NbTiGe2 (No. 10) by DFT-r2SCAN => DOS within ~0.2 eV of EF 0.491 states/eV per atom, mean Fermi speed 4.706 10⁵ m/s, direction-averaged ωp 4.880 eV, orientationally averaged ρλ figure of merit 12.76 10⁻¹⁶ Ω m²
BaAgGe (P4/nmm) by PBEsol+D3(BJ) => DOS within ~0.2 eV of EF 0.745 states/eV per atom
Bi2N (No. 166) by rVV10 => DOS within ~0.2 eV of EF 0.530 states/eV per atom, GH 17.17 GPa, Hill Young's modulus EH 47.02 GPa, elastic tensor component C11 99.59 GPa, elastic tensor component C12 47.51 GPa, elastic tensor component C13 42.85 GPa
MoPt4 (I4/m), -0.5% biaxial strain in the (001) plane by DFT-PBEsol => DOS within ~0.2 eV of EF 0.902 states/eV per atom, strain energy Es 0.962 meV per atom, avg. in-plane stress (+ = tension) -2.070 GPa
TiFeCoSi (No. 216), on the lattice of CrFeCoSi by BLYP => DOS within ~0.2 eV of EF 0.497 states/eV per atom, mean Fermi speed 2.173 10⁵ m/s, electron spin polarization in an energy window around EF 88.73 %, maximum local spin moment 0.554 Bohr magnetons
MgAg2Al2 (No. 12), +3.6% biaxial strain in the (001) plane by DFT (LDA) => DOS within ~0.2 eV of EF 0.237 states/eV per atom, avg. in-plane stress (+ = tension) 4.225 GPa
gallium bismuthide (GaBi) (No. 225) by PBEsol+SOC => DOS within ~0.2 eV of EF 0.452 states/eV per atom, mean Fermi speed 12.48 10⁵ m/s
PdPtNi2GeSi (No. 99), -2.4% uniaxial strain along [110] by DFT-HSE06 => DOS within ~0.2 eV of EF 0.120 states/eV per atom, strain energy Es 6.397 meV per atom, σ (uniaxial, tension positive) -6.751 GPa